compound; case; functional; remark; core-level Al 2p3/2 binding-energy shift (relative to the substrate's own line) [eV]
AlN(0001) surface with three F atoms per four surface Al atoms; "surface Al atom (bonded to 3 N, and to C of the adsorbate; 1.7 Å below the adsorbate-free surface's top heavy atom; Al-N 1.90 to 1.91 Å, Al-adsorbate C 2.08 Å) beside intact adsorbed GaMe3, surface coverage 1.00 nm⁻²"; PBEsol ΔSCF on r2SCAN+rVV10 geometries; "its lab check passed, but had no case like this; the slab has an unscreened polarization field; the slab's own field lowers the top's lines by roughly 0.55 eV against the substrate's; at best metastable, as a reacted form is lower; a bond of the surface opens"; -0.14
pristine α-Al2O3(1-102); "surface Al atom (bonded to 5 O, and to O of the adsorbate; 0.2 Å below the adsorbate-free surface's top heavy atom; Al-O 1.80 to 2.09 Å, Al-adsorbate O 1.85 Å) beside reacted acetylacetone (enol) (split into C5H7O2 (on Al) and H (on O)), surface coverage 0.82 nm⁻²"; HSE06 ΔSCF on r2SCAN+rVV10 geometries; other products may be lower; -0.06